Simulation summary

When Cs3Rb4NaBr8 in #166 is calculated with r²SCAN with spin–orbit coupling, the spin-orbit-induced spin splitting in the valence band is 0.00 meV, the spin-splitting parameter α of the valence band is 0.00 eV Å, the conduction-band spin splitting Δc is 0.00 meV and the spin-splitting strength α in the conduction band is 0.00 eV Å. We ran r²SCAN with spin–orbit coupling on magnesium indium selenide (MgIn2Se4) in #2 and found that its spin-orbit-induced spin splitting in the valence band is 0.00 meV, its spin-splitting parameter α of the valence band is 0.00 eV Å, its conduction-band spin splitting Δc is 0.00 meV and its spin-splitting strength α in the conduction band is 0.00 eV Å. We ran r²SCAN with spin–orbit coupling on AgAl(SO4)2 in #12 and found that its spin-orbit-induced spin splitting in the valence band is 0.00 meV, its spin-splitting parameter α of the valence band is 0.00 eV Å, its conduction-band spin splitting Δc is 0.00 meV and its spin-splitting strength α in the conduction band is 0.00 eV Å. When NiPS in #60 is calculated with r²SCAN with spin–orbit coupling, the spin-orbit-induced spin splitting in the valence band is 0.00 meV, the spin-splitting parameter α of the valence band is 0.00 eV Å, the conduction-band spin splitting Δc is 0.00 meV and the spin-splitting strength α in the conduction band is 0.00 eV Å. We ran r²SCAN with spin–orbit coupling on Cs2RbTlCl4 in #10 and found that its spin-orbit-induced spin splitting in the valence band is 0.00 meV, its spin-splitting parameter α of the valence band is 0.00 eV Å, its conduction-band spin splitting Δc is 0.00 meV and its spin-splitting strength α in the conduction band is 0.00 eV Å. We ran r²SCAN with spin–orbit coupling on CsPdPS4 in I4/mcm and found that its spin-orbit-induced spin splitting in the valence band is 0.00 meV, its spin-splitting parameter α of the valence band is 0.00 eV Å, its conduction-band spin splitting Δc is 0.00 meV and its spin-splitting strength α in the conduction band is 0.00 eV Å. When SrHfGeO5 in #15 is calculated with r²SCAN with spin–orbit coupling, the spin-orbit-induced spin splitting in the valence band is 0.00 meV, the spin-splitting parameter α of the valence band is 0.00 eV Å, the conduction-band spin splitting Δc is 0.00 meV and the spin-splitting strength α in the conduction band is 0.00 eV Å. When hexagonal sodium antimonide in #194 is calculated with r²SCAN with spin–orbit coupling, the spin-orbit-induced spin splitting in the valence band is 0.00 meV, the spin-splitting parameter α of the valence band is 0.00 eV Å, the conduction-band spin splitting Δc is 0.00 meV and the spin-splitting strength α in the conduction band is 0.00 eV Å. We ran r²SCAN with spin–orbit coupling on LiSr3BiO6 in C2/c and found that its spin-orbit-induced spin splitting in the valence band is 0.00 meV, its spin-splitting parameter α of the valence band is 0.00 eV Å, its conduction-band spin splitting Δc is 0.00 meV and its spin-splitting strength α in the conduction band is 0.00 eV Å. We ran r²SCAN with spin–orbit coupling on BaSiO3 in P212121 and found that its spin-orbit-induced spin splitting in the valence band is 16 meV, its spin-splitting parameter α of the valence band is 0.31 eV Å and its conduction-band spin splitting Δc is 0.00 meV. We ran r²SCAN with spin–orbit coupling on C14H18N2S6 in #2 and found that its spin-orbit-induced spin splitting in the valence band is 0.00 meV, its spin-splitting parameter α of the valence band is 0.00 eV Å, its conduction-band spin splitting Δc is 0.00 meV and its spin-splitting strength α in the conduction band is 0.00 eV Å. When C4O8N8Cl4 in P21/c is calculated with r²SCAN with spin–orbit coupling, the spin-orbit-induced spin splitting in the valence band is 0.00 meV, the spin-splitting parameter α of the valence band is 0.00 eV Å, the conduction-band spin splitting Δc is 0.00 meV and the spin-splitting strength α in the conduction band is 0.00 eV Å. When CsZnPS4 in P21/m is calculated with r²SCAN with spin–orbit coupling, the spin-orbit-induced spin splitting in the valence band is 0.00 meV, the spin-splitting parameter α of the valence band is 0.00 eV Å, the conduction-band spin splitting Δc is 0.00 meV and the spin-splitting strength α in the conduction band is 0.00 eV Å. We ran r²SCAN with spin–orbit coupling on Rb2LaReN4 in #82 and found that its spin-orbit-induced spin splitting in the valence band is 54 meV, its conduction-band spin splitting Δc is 0.00 meV and its spin-splitting strength α in the conduction band is 0.11 eV Å. When K2CdPH in #11 is calculated with r²SCAN with spin–orbit coupling, the spin-orbit-induced spin splitting in the valence band is 0.00 meV, the spin-splitting parameter α of the valence band is 0.00 eV Å, the conduction-band spin splitting Δc is 0.00 meV and the spin-splitting strength α in the conduction band is 0.00 eV Å. When Ac2GeBr2 in #164 is calculated with r²SCAN with spin–orbit coupling, the spin-orbit-induced spin splitting in the valence band is 0.00 meV, the spin-splitting parameter α of the valence band is 0.00 eV Å, the conduction-band spin splitting Δc is 0.00 meV and the spin-splitting strength α in the conduction band is 0.00 eV Å.